DFT results

Q: What does DFT-r2SCAN give for WRuNi2 (space group P4/mmm)?
A: The ρ × λ parallel to the c axis is 12.36 10⁻¹⁶ Ω m² and the total energy with respect to the I-4m2 structure is 12.64 meV per atom.

Task: estimate the DFT-PBEsol result for WIrCu (space group #129) (at the lattice parameters of RuIrCu).
Answer: ρ × λ parallel to the c axis 14.36 10⁻¹⁶ Ω m²

Task: estimate the DFT-r2SCAN result for LaCu2SiAs (space group I4mm).
Answer: ρ × λ parallel to the c axis 44.57 10⁻¹⁶ Ω m²

Task: estimate the DFT-r2SCAN result for Ti3Mo2Cu (space group #123).
Answer: ρ × λ parallel to the c axis 13.42 10⁻¹⁶ Ω m²

Q: What does DFT-PBEsol give for TaNiP (space group P63/mmc) (on the lattice of HfNiP)?
A: The ρ × λ parallel to the c axis is 31.77 10⁻¹⁶ Ω m².

Task: estimate the DFT-PBEsol result for TaHfMo4 (space group #164) (at the lattice parameters of TaNbMo4).
Answer: ρ × λ parallel to the c axis 7.372 10⁻¹⁶ Ω m²

Q: What does DFT-r2SCAN give for BaNaMg2In2 (space group #164) (at the lattice parameters of BaCaMg2In2)?
A: The ρ × λ parallel to the c axis is 37.72 10⁻¹⁶ Ω m².

Task: estimate the DFT-r2SCAN result for Hf2Zr3In (space group #123).
Answer: ρ × λ parallel to the c axis 20.20 10⁻¹⁶ Ω m²

Q: What does DFT-r2SCAN give for RuLiZn2 (space group #123)?
A: The ρ × λ parallel to the c axis is 15.69 10⁻¹⁶ Ω m².

Q: What does DFT-PBEsol give for SrCu2Ge2 (space group #139)?
A: The ρ × λ parallel to the c axis is 9.923 10⁻¹⁶ Ω m².

Q: What does DFT-r2SCAN give for LuSc2InN (space group #123)?
A: The ρ × λ parallel to the c axis is 21.12 10⁻¹⁶ Ω m².

Task: estimate the DFT-r2SCAN result for ZrCo2P2 (space group #164).
Answer: ρ × λ parallel to the c axis 8.848 10⁻¹⁶ Ω m²

Task: estimate the DFT-PBEsol result for Cu2Zn3 (space group P-3m1).
Answer: ρ × λ parallel to the c axis 7.410 10⁻¹⁶ Ω m²

Task: estimate the DFT-r2SCAN result for LaGeS (space group #129).
Answer: ρ × λ parallel to the c axis 196.3 10⁻¹⁶ Ω m²

Q: What does DFT-r2SCAN give for CaPtLi2 (space group P4/mmm) (on the lattice of CaPtAu2)?
A: The ρ × λ parallel to the c axis is 9.499 10⁻¹⁶ Ω m².

Task: estimate the DFT-r2SCAN result for InZnGaAl2 (space group #107).
Answer: ρ × λ parallel to the c axis 15.48 10⁻¹⁶ Ω m²

Q: What does DFT-PBEsol give for CaHfNbIr2 (space group #119) (at the lattice parameters of CaTiNbIr2)?
A: The ρ × λ parallel to the c axis is 16.05 10⁻¹⁶ Ω m².

Q: What does DFT-PBEsol give for α-Ti?
A: The ρ × λ parallel to the c axis is 9.810 10⁻¹⁶ Ω m².

Task: estimate the DFT-r2SCAN result for Y2Ru3Ni (space group #166) (at the lattice parameters of Sc2Ru3Ni).
Answer: ρ × λ parallel to the c axis 73.23 10⁻¹⁶ Ω m²

Q: What does DFT-r2SCAN give for Zr2Ta2Pt (space group #139)?
A: The ρ × λ parallel to the c axis is 13.71 10⁻¹⁶ Ω m².

Q: What does DFT-r2SCAN give for SrPtGa3 (space group I4mm)?
A: The ρ × λ parallel to the c axis is 17.78 10⁻¹⁶ Ω m².

Task: estimate the DFT-r2SCAN result for NaGa4 (space group #139).
Answer: ρ × λ parallel to the c axis 65.97 10⁻¹⁶ Ω m²

Task: estimate the DFT-PBEsol result for ZrCuAl (space group #194) (at the lattice parameters of TiCuAl).
Answer: ρ × λ parallel to the c axis 3.743 10⁻¹⁶ Ω m²

Task: estimate the DFT-r2SCAN result for Hf2GaSi3 (space group #166) (at the lattice parameters of Hf2GaAl3).
Answer: ρ × λ parallel to the c axis 13.77 10⁻¹⁶ Ω m²

Task: estimate the DFT-PBEsol result for Ru3AgCu2 (space group #123).
Answer: ρ × λ parallel to the c axis 13.12 10⁻¹⁶ Ω m², ν_VRH 0.376, longitudinal wave velocity of the polycrystalline aggregate 5.245 km s⁻¹, transverse acoustic velocity vT in polycrystalline form 2.335 km s⁻¹ and elastic Debye temperature θD 330.6 K

Task: estimate the DFT-PBEsol result for Au2ZnGa2 (space group #164) (at the lattice parameters of Pt2ZnGa2).
Answer: ρ × λ parallel to the c axis 11.16 10⁻¹⁶ Ω m²

Q: What does DFT-r2SCAN give for ScGeS (space group #129) (at the lattice parameters of YGeS)?
A: The ρ × λ parallel to the c axis is 105.8 10⁻¹⁶ Ω m².

Q: What does DFT-r2SCAN give for BaZnGa2Al (space group #119)?
A: The ρ × λ parallel to the c axis is 21.58 10⁻¹⁶ Ω m².

Task: estimate the DFT-PBEsol result for Ag2ZnCd (space group I-4m2) (on the lattice of Ag2ZnIn) (remark: doubtful).
Answer: ρ × λ parallel to the c axis 9.086 10⁻¹⁶ Ω m²

Task: estimate the DFT-r2SCAN result for Sc3Sb2Te (space group #164).
Answer: ρ × λ parallel to the c axis 30.83 10⁻¹⁶ Ω m²

Q: What does DFT-r2SCAN give for CaLa2PtO (space group #123)?
A: The ρ × λ parallel to the c axis is 11.36 10⁻¹⁶ Ω m².

Task: estimate the DFT-r2SCAN result for Y3Cu2Ag (space group #123).
Answer: ρ × λ parallel to the c axis 14.51 10⁻¹⁶ Ω m²